formula	symmetry	method	nearest neighbours (Cu–O) [Å]	nearest neighbours (Y–O) [Å]	nearest neighbours (Ba–O) [Å]
Ba10Y5Cu15O32	P-1	r²SCAN+U	1.81	2.37	2.68